{"compound": "monolayer SnS2 on RhTe2", "method": "r²SCAN+rVV10", "unrelaxed work of adhesion [J m-2]": 0.259, "interface distance d [angstrom]": 3.35, "contact work function [eV]": 5.17, "vacuum level shift on adding the 2D layer [eV]": 0.0719}
{"compound": "monolayer SnS₂ on a ZrC(100) electrode", "method": "r²SCAN+rVV10", "remark": "the sheet didn't stay whole", "unrelaxed work of adhesion [J m-2]": 1.03, "interface distance d [angstrom]": 2.73, "contact work function [eV]": 4.05, "vacuum level shift on adding the 2D layer [eV]": 1.07}